Relaxed structures from a DFT study of O on Sb's site at the Al core of the 30° Shockley partial in AlSb (F-43m)

They can include metastable forms and reference structures, such as a clean host or a free molecule. Learned potentials proposed many of the starting structures, and made any amorphous part.

The defect in the perfect supercell (Al288OSb287, charge +1), relaxed in r2SCAN:
576
Lattice="22.7057 -21.4071 0 22.7057 21.4071 0 0 0 17.4789" pbc="T T T"
Sb 22.7 -18.736 -0.001
Al 25.223 -17.845 0.002
Sb 17.664 -15.159 -0.001
Sb 25.225 -15.167 0.005
Al 20.187 -14.268 0.001
Al 27.746 -14.281 0.012
Sb 12.617 -11.59 -0.001
Sb 20.19 -11.592 0.003
Sb 27.745 -11.6 0.011
Al 15.141 -10.7 0.001
Al 22.712 -10.699 0.005
Sb 30.217 -8.053 0.015
Sb 15.143 -8.025 0.002
Sb 22.724 -8.023 0.005
Al 10.09 -7.137 0
Al 17.667 -7.134 0.005
Al 25.247 -7.128 0.004
Sb 10.089 -4.462 0.001
Sb 17.664 -4.459 0.005
Sb 25.232 -4.454 0.009
Al 12.614 -3.573 0.003
Al 20.186 -3.566 0.006
Al 27.749 -3.559 0.009
Sb 5.038 -0.897 -0.001
Sb 12.614 -0.896 0.004
Sb 20.184 -0.89 0.004
Sb 27.753 -0.886 0.006
Al 7.563 -0.011 0.002
Al 15.137 -0.007 0.004
Al 22.706 0.003 0.005
Al 30.273 0.01 0.001
Sb 7.562 2.666 0.005
Sb 15.138 2.671 0.003
Sb 22.706 2.678 0
Sb 30.276 2.683 0.001
Al 10.087 3.543 0.006
Al 17.66 3.565 0
Al 25.229 3.571 0.001
Sb 10.084 6.224 0.015
Al 12.611 7.087 0.009
Al 30.268 -10.736 0.061
Sb 12.637 9.795 0.057
Al 32.55 -6.946 0.439
Al 36.603 -7.122 2.114
Sb 18.829 13.392 2.104
Al 21.38 14.27 2.144
Al 21.443 -17.839 2.184
Sb 21.444 -15.163 2.187
Sb 29.002 -15.177 2.195
Al 16.402 -14.267 2.184
Al 23.966 -14.273 2.191
Sb 16.404 -11.592 2.186
Sb 23.968 -11.596 2.192
Sb 31.514 -11.626 2.23
Al 11.354 -10.701 2.184
Al 18.927 -10.7 2.188
Al 26.487 -10.707 2.202
Al 34.014 -10.734 2.218
Sb 11.354 -8.025 2.186
Sb 18.933 -8.025 2.189
Sb 26.482 -8.03 2.204
Al 13.88 -7.137 2.189
Al 21.457 -7.133 2.192
Al 28.99 -7.123 2.245
Sb 6.301 -4.462 2.182
Sb 13.878 -4.461 2.188
Sb 21.449 -4.458 2.192
Sb 29.009 -4.452 2.199
Sb 36.577 -4.452 2.18
Al 8.825 -3.573 2.185
Al 16.401 -3.57 2.19
Al 23.969 -3.564 2.196
Al 39.103 -3.56 2.171
Al 31.522 -3.542 2.22
Sb 1.251 -0.898 2.18
Sb 8.826 -0.897 2.187
Sb 16.4 -0.894 2.189
Sb 23.969 -0.889 2.191
Sb 31.537 -0.873 2.191
Sb 39.1 -0.886 2.177
Al 3.775 -0.009 2.184
Al 11.35 -0.011 2.189
Al 18.923 -0.001 2.189
Al 26.49 0.005 2.192
Al 34.064 0.012 2.183
Al 41.625 0.002 2.179
Sb 3.776 2.668 2.187
Sb 11.351 2.667 2.192
Sb 18.922 2.676 2.185
Sb 26.491 2.679 2.187
Sb 34.06 2.685 2.182
Sb 41.626 2.678 2.182
Al 6.299 3.553 2.191
Al 13.874 3.554 2.187
Al 21.445 3.569 2.185
Al 29.013 3.573 2.186
Al 36.584 3.575 2.181
Sb 13.878 6.235 2.196
Sb 21.442 6.245 2.179
Sb 29.013 6.248 2.183
Sb 36.584 6.249 2.182
Al 8.819 7.102 2.204
Al 16.395 7.149 2.168
Al 23.966 7.137 2.181
Al 31.536 7.141 2.183
Sb 16.379 9.831 2.153
Sb 23.961 9.813 2.176
Sb 31.535 9.816 2.182
Al 18.905 10.718 2.163
Al 26.485 10.704 2.179
Sb 26.479 13.379 2.175
Al 29.005 14.27 2.18
Sb 21.424 16.944 2.17
Al 23.952 17.833 2.176
Sb 34.085 -8.051 2.251
Sb 20.169 9.82 4.348
Sb 15.125 13.386 4.319
Sb 22.669 13.384 4.332
Al 17.651 14.276 4.337
Sb 22.703 -18.732 4.369
Al 25.225 -17.843 4.373
Sb 17.663 -15.159 4.369
Sb 25.225 -15.166 4.376
Al 20.185 -14.268 4.372
Al 27.745 -14.278 4.382
Sb 12.618 -11.591 4.369
Sb 20.188 -11.593 4.374
Sb 27.743 -11.601 4.387
Al 15.142 -10.701 4.371
Al 22.709 -10.701 4.38
Al 30.257 -10.707 4.41
Sb 15.148 -8.025 4.374
Sb 22.713 -8.026 4.383
Sb 30.269 -8.031 4.41
Al 10.088 -7.137 4.369
Al 17.674 -7.135 4.379
Al 25.232 -7.13 4.399
Al 32.78 -7.122 4.436
Sb 10.089 -4.461 4.37
Sb 17.666 -4.459 4.376
Sb 25.232 -4.456 4.383
Sb 32.801 -4.451 4.385
Sb 40.36 -4.456 4.356
Al 5.036 -3.573 4.365
Al 12.613 -3.572 4.372
Al 20.189 -3.568 4.379
Al 27.75 -3.561 4.392
Al 35.325 -3.555 4.369
Sb 5.038 -0.896 4.368
Sb 12.613 -0.896 4.374
Sb 20.186 -0.891 4.375
Sb 27.753 -0.888 4.379
Sb 35.321 -0.882 4.366
Sb 42.884 -0.89 4.364
Al -0.004 -0.001 4.366
Al 7.562 -0.009 4.371
Al 15.136 -0.005 4.373
Al 22.709 0.001 4.378
Al 30.273 0.008 4.383
Al 37.846 0.008 4.364
Sb 7.564 2.668 4.375
Sb 15.137 2.673 4.373
Sb 22.706 2.677 4.371
Sb 30.276 2.682 4.372
Sb 37.844 2.682 4.366
Al 10.087 3.553 4.377
Al 17.658 3.573 4.365
Al 25.229 3.569 4.373
Al 32.799 3.575 4.368
Al 40.368 3.573 4.367
Sb 10.09 6.231 4.384
Sb 25.227 6.245 4.367
Sb 17.654 6.252 4.355
Sb 32.799 6.25 4.367
Al 12.608 7.129 4.376
Al 20.178 7.143 4.358
Al 27.75 7.137 4.368
Al 35.323 7.141 4.368
Sb 12.616 9.809 4.377
Sb 27.747 9.813 4.365
Al 15.138 10.713 4.351
Al 22.695 10.709 4.355
Al 30.271 10.706 4.366
Sb 30.267 13.382 4.366
Al 25.202 14.27 4.35
Sb 25.216 16.946 4.361
Al 20.177 17.842 4.359
Al 36.585 -7.122 6.513
Sb 36.583 -4.45 6.548
Al 39.108 -3.559 6.543
Sb 39.105 -0.885 6.548
Al 41.628 0.006 6.549
Sb 21.438 6.25 6.545
Al 16.398 7.137 6.544
Al 23.962 7.141 6.548
Sb 16.396 9.813 6.534
Sb 23.957 9.817 6.542
Al 18.919 10.709 6.538
Al 26.482 10.707 6.547
Sb 18.918 13.384 6.521
Sb 26.468 13.382 6.54
Al 21.44 14.274 6.534
Al 28.997 14.27 6.548
Sb 21.438 16.95 6.544
Al 23.962 17.84 6.548
Al 21.445 -17.837 6.555
Sb 21.446 -15.161 6.557
Sb 29.01 -15.168 6.563
Al 16.403 -14.266 6.555
Al 23.967 -14.27 6.561
Sb 16.406 -11.59 6.557
Sb 23.969 -11.594 6.566
Sb 31.538 -11.601 6.575
Al 11.353 -10.701 6.553
Al 18.929 -10.699 6.561
Al 26.488 -10.702 6.574
Al 34.055 -10.702 6.562
Sb 11.353 -8.026 6.554
Sb 18.942 -8.024 6.567
Sb 26.5 -8.027 6.581
Sb 34.068 -8.026 6.595
Al 13.879 -7.136 6.557
Al 21.469 -7.133 6.58
Al 29.016 -7.129 6.604
Sb 6.299 -4.461 6.551
Sb 13.877 -4.461 6.557
Sb 21.453 -4.458 6.566
Sb 29.019 -4.457 6.573
Al 8.824 -3.573 6.554
Al 16.4 -3.569 6.559
Al 23.975 -3.567 6.573
Al 31.537 -3.559 6.575
Sb 1.258 -0.892 6.551
Sb 8.825 -0.896 6.556
Sb 16.4 -0.892 6.558
Sb 23.972 -0.892 6.564
Sb 31.541 -0.887 6.563
Al 3.78 -0.003 6.554
Al 11.349 -0.008 6.558
Al 18.921 0.003 6.557
Al 26.494 -0.001 6.569
Al 34.062 0.01 6.553
Sb 3.781 2.674 6.557
Sb 11.351 2.669 6.561
Sb 18.919 2.681 6.551
Sb 26.492 2.675 6.558
Sb 34.061 2.684 6.552
Sb 41.628 2.681 6.552
Al 6.303 3.561 6.559
Al 13.872 3.562 6.556
Al 21.442 3.573 6.553
Al 29.014 3.568 6.56
Al 36.584 3.576 6.551
Sb 13.876 6.241 6.555
Sb 29.013 6.245 6.553
Sb 36.585 6.251 6.553
Al 8.824 7.129 6.565
Al 31.535 7.142 6.551
Sb 31.534 9.817 6.551
Sb 22.706 -18.728 8.739
Al 25.228 -17.839 8.741
Sb 17.666 -15.156 8.74
Sb 25.23 -15.162 8.745
Al 20.189 -14.265 8.743
Al 27.751 -14.271 8.746
Sb 12.617 -11.59 8.738
Sb 20.194 -11.588 8.747
Al 15.141 -10.7 8.741
Sb 15.143 -8.025 8.742
Al 10.085 -7.137 8.737
Al 17.667 -7.134 8.746
Sb 10.088 -4.461 8.739
Sb 17.664 -4.458 8.745
Sb 40.365 -4.452 8.727
Al 5.039 -3.57 8.737
Al 12.612 -3.572 8.742
Al 20.186 -3.565 8.747
Al 35.331 -3.557 8.74
Sb 5.04 -0.894 8.739
Sb 12.613 -0.896 8.742
Sb 20.184 -0.888 8.742
Sb 35.325 -0.882 8.734
Sb 42.889 -0.887 8.733
Al 0 0.003 8.736
Al 7.564 -0.006 8.741
Al 15.136 -0.004 8.742
Al 22.706 0.004 8.745
Al 37.847 0.011 8.733
Sb 7.566 2.672 8.743
Sb 15.137 2.673 8.739
Sb 22.704 2.68 8.738
Sb 30.279 2.673 8.744
Sb 37.847 2.685 8.735
Al 10.088 3.56 8.743
Al 17.659 3.569 8.737
Al 25.227 3.573 8.74
Al 32.797 3.58 8.734
Al 40.37 3.576 8.738
Sb 10.091 6.238 8.746
Sb 17.657 6.246 8.73
Sb 25.225 6.248 8.734
Sb 32.797 6.254 8.735
Al 12.611 7.133 8.737
Al 20.181 7.14 8.732
Al 27.749 7.14 8.736
Al 35.322 7.142 8.737
Sb 12.622 9.81 8.736
Sb 20.176 9.817 8.726
Sb 27.745 9.816 8.732
Al 15.142 10.712 8.718
Al 22.7 10.708 8.73
Al 30.27 10.707 8.735
Sb 15.157 13.384 8.677
Sb 22.688 13.383 8.729
Sb 30.264 13.382 8.733
Al 17.672 14.281 8.709
Al 25.215 14.272 8.733
Sb 25.22 16.948 8.734
Al 20.182 17.845 8.73
Sb 27.757 -11.594 8.754
Al 22.716 -10.696 8.754
Al 30.275 -10.699 8.755
Sb 22.749 -8.021 8.767
Sb 30.297 -8.025 8.782
Al 25.285 -7.134 8.793
Al 32.81 -7.125 8.792
Sb 25.244 -4.46 8.759
Sb 32.81 -4.454 8.752
Al 27.767 -3.574 8.767
Sb 27.761 -0.897 8.754
Al 30.282 -0.004 8.756
Al 21.448 -17.832 10.924
Sb 21.453 -15.156 10.927
Sb 29.013 -15.166 10.929
Al 16.403 -14.264 10.924
Al 23.975 -14.263 10.93
Sb 16.404 -11.589 10.926
Sb 23.986 -11.585 10.936
Sb 31.54 -11.6 10.934
Al 11.352 -10.7 10.922
Al 18.928 -10.698 10.929
Al 26.508 -10.688 10.942
Al 34.043 -10.677 10.892
Sb 11.351 -8.025 10.922
Sb 18.934 -8.023 10.931
Al 13.876 -7.136 10.926
Al 21.458 -7.132 10.935
Al 36.613 -7.141 10.857
Sb 6.301 -4.461 10.922
Sb 13.876 -4.46 10.926
Sb 21.451 -4.456 10.932
Sb 36.581 -4.456 10.922
Al 8.825 -3.573 10.924
Al 16.399 -3.569 10.928
Al 23.972 -3.563 10.936
Al 39.099 -3.559 10.909
Sb 1.256 -0.892 10.922
Sb 8.826 -0.896 10.926
Sb 16.399 -0.892 10.927
Sb 23.97 -0.887 10.93
Sb 31.551 -0.904 10.939
Sb 39.107 -0.883 10.916
Al 3.78 -0.002 10.924
Al 11.35 -0.009 10.927
Al 18.921 0.001 10.927
Al 26.492 0.005 10.93
Al 34.06 0.024 10.911
Al 41.63 0.007 10.918
Sb 3.782 2.675 10.926
Sb 11.351 2.669 10.927
Sb 18.921 2.678 10.923
Sb 26.491 2.68 10.924
Sb 34.059 2.695 10.916
Sb 41.631 2.683 10.922
Al 6.304 3.563 10.927
Al 13.874 3.555 10.926
Al 21.444 3.571 10.923
Al 29.014 3.573 10.924
Al 36.585 3.579 10.919
Sb 13.881 6.235 10.914
Sb 21.441 6.247 10.918
Sb 29.012 6.248 10.92
Sb 36.585 6.253 10.922
Al 8.827 7.13 10.926
Al 16.402 7.137 10.917
Al 23.965 7.139 10.92
Al 31.535 7.142 10.92
Sb 16.396 9.813 10.906
Sb 23.96 9.815 10.916
Sb 31.534 9.817 10.92
Al 18.92 10.711 10.911
Al 26.485 10.706 10.918
Sb 18.892 13.386 10.916
Sb 26.478 13.381 10.918
Al 21.423 14.273 10.917
Al 29.004 14.27 10.921
Sb 21.435 16.949 10.917
Al 23.96 17.839 10.919
Sb 26.597 -8.014 10.979
Sb 34.096 -8.013 10.97
Al 29.161 -7.141 11.043
Sb 29.042 -4.468 10.953
Al 31.563 -3.586 10.953
Sb 12.651 9.803 13.045
Al 22.702 -21.405 13.106
Sb 22.707 -18.727 13.109
Al 25.23 -17.834 13.11
Sb 17.667 -15.153 13.109
Sb 25.239 -15.154 13.114
Al 20.19 -14.264 13.111
Al 27.762 -14.259 13.111
Sb 12.616 -11.59 13.107
Sb 20.193 -11.589 13.114
Sb 27.782 -11.576 13.122
Al 15.14 -10.7 13.11
Al 22.715 -10.697 13.116
Al 30.295 -10.646 13.098
Sb 15.142 -8.024 13.111
Sb 22.728 -8.022 13.118
Al 10.088 -7.137 13.108
Al 17.666 -7.134 13.114
Al 25.253 -7.131 13.119
Sb 10.089 -4.461 13.109
Sb 17.663 -4.458 13.113
Sb 25.238 -4.456 13.119
Sb 32.847 -4.477 13.135
Sb 40.353 -4.455 13.095
Al 5.039 -3.572 13.107
Al 12.613 -3.573 13.111
Al 20.185 -3.565 13.115
Al 27.757 -3.559 13.116
Al 35.326 -3.498 13.098
Sb 5.04 -0.895 13.109
Sb 12.613 -0.896 13.112
Sb 20.184 -0.889 13.112
Sb 27.756 -0.886 13.115
Sb 42.884 -0.889 13.104
Sb 35.33 -0.84 13.092
Al 7.564 -0.009 13.111
Al 15.136 -0.006 13.112
Al 22.706 0.004 13.113
Al 30.278 0.008 13.109
Al 37.856 0.023 13.099
Sb 7.565 2.67 13.111
Sb 15.138 2.672 13.111
Sb 22.705 2.679 13.109
Sb 30.277 2.682 13.108
Sb 37.851 2.695 13.105
Al 10.088 3.551 13.113
Al 17.66 3.566 13.108
Al 25.228 3.571 13.109
Al 32.798 3.579 13.105
Al 40.373 3.58 13.107
Sb 10.088 6.234 13.11
Sb 17.659 6.244 13.103
Sb 25.227 6.247 13.105
Sb 32.798 6.253 13.105
Al 12.617 7.097 13.102
Al 20.183 7.138 13.103
Al 27.75 7.139 13.106
Al 35.322 7.143 13.107
Sb 20.176 9.814 13.097
Sb 27.748 9.814 13.104
Al 15.174 10.732 13.097
Al 22.7 10.706 13.101
Al 30.271 10.706 13.105
Sb 15.081 13.396 13.087
Sb 22.685 13.382 13.102
Sb 30.269 13.381 13.106
Al 17.617 14.279 13.101
Al 25.213 14.271 13.104
Sb 25.22 16.946 13.104
Al 20.174 17.842 13.101
Sb 30.576 -7.987 13.23
Al 33.273 -7.129 13.385
O 34.446 -7.481 14.624
Al 36.109 -7.131 15.011
Al 21.442 -17.841 15.293
Sb 21.448 -15.163 15.295
Sb 29 -15.174 15.301
Al 16.403 -14.265 15.293
Al 23.97 -14.269 15.297
Sb 16.404 -11.59 15.295
Sb 23.978 -11.592 15.301
Sb 31.475 -11.614 15.308
Al 11.353 -10.701 15.293
Al 18.927 -10.699 15.297
Al 26.498 -10.696 15.297
Sb 11.353 -8.026 15.293
Sb 18.933 -8.023 15.298
Sb 26.527 -8.021 15.3
Al 13.878 -7.136 15.296
Al 21.457 -7.131 15.3
Al 29.053 -7.123 15.256
Sb 6.301 -4.462 15.292
Sb 13.877 -4.46 15.296
Sb 21.449 -4.456 15.3
Sb 29.016 -4.452 15.305
Sb 36.538 -4.478 15.259
Al 8.826 -3.574 15.294
Al 16.4 -3.57 15.298
Al 23.97 -3.562 15.3
Al 39.071 -3.588 15.274
Al 31.526 -3.549 15.257
Sb 1.254 -0.894 15.291
Sb 8.826 -0.897 15.296
Sb 16.399 -0.893 15.297
Sb 23.969 -0.888 15.299
Sb 31.542 -0.878 15.297
Sb 39.088 -0.905 15.283
Al 3.778 -0.005 15.293
Al 11.35 -0.011 15.297
Al 18.922 0 15.297
Al 26.49 0.006 15.298
Al 34.064 0.019 15.284
Al 41.614 -0.007 15.288
Sb 3.779 2.672 15.296
Sb 11.351 2.667 15.298
Sb 18.921 2.677 15.294
Sb 26.491 2.68 15.295
Sb 34.06 2.691 15.291
Sb 41.624 2.672 15.291
Al 6.303 3.552 15.297
Al 13.874 3.553 15.296
Al 21.444 3.57 15.294
Al 29.014 3.573 15.293
Al 36.585 3.579 15.29
Sb 13.879 6.235 15.295
Sb 21.442 6.246 15.289
Sb 29.013 6.248 15.291
Sb 36.584 6.253 15.292
Al 8.822 7.085 15.304
Al 16.403 7.133 15.288
Al 23.966 7.138 15.29
Al 31.536 7.142 15.291
Sb 16.395 9.81 15.283
Sb 23.962 9.813 15.286
Sb 31.535 9.816 15.291
Al 11.357 10.183 15.287
Al 18.918 10.709 15.281
Al 26.486 10.704 15.289
Sb 18.882 13.383 15.277
Sb 26.479 13.38 15.288
Al 21.415 14.273 15.285
Al 29.005 14.27 15.291
Sb 21.431 16.947 15.284
Al 23.957 17.837 15.289
Sb 14.889 13.42 17.263
Al 15.143 10.762 17.443
Al 17.494 14.264 17.391
Sb 40.332 -4.469 17.457
Sb 32.807 -4.383 17.469
Al 5.038 -3.573 17.476
Al 35.362 -3.548 17.463
Sb 35.318 -0.877 17.471
Sb 42.875 -0.9 17.471
Al 37.846 0.008 17.469
Sb 37.844 2.682 17.474
Al 32.798 3.579 17.477
Al 40.368 3.572 17.475
Sb 17.659 6.243 17.473
Sb 25.227 6.246 17.475
Sb 32.798 6.252 17.477
Al 20.183 7.139 17.472
Al 27.751 7.138 17.476
Al 35.322 7.142 17.477
Sb 20.174 9.814 17.467
Sb 27.749 9.813 17.473
Al 22.699 10.705 17.469
Al 30.272 10.705 17.476
Sb 22.684 13.38 17.464
Sb 30.27 13.381 17.475
Al 25.213 14.27 17.471
Sb 25.219 16.945 17.472
Al 20.159 17.829 17.465
Al 22.695 21.401 17.475
